DFT results

Te-doped SnO₂ (P42/mnm, 4.17% of Sn sites substituted, 1.1×10²¹ cm⁻³), periodic array of neutral dopants, at the undoped r2SCAN lattice, no spin-orbit coupling by r2SCAN (remark: not checked against measurements) => mean energy of the Te p level in the conduction band (above the valence band edge) 5.13 eV, bottom of the Te p level in the conduction band (above the valence band edge) 4.99 eV, top of the Te p level in the conduction band (above the valence band edge) 5.50 eV, filling of the Te p level in the conduction band 0.0 %, share on Te of the Te p level in the conduction band 38 %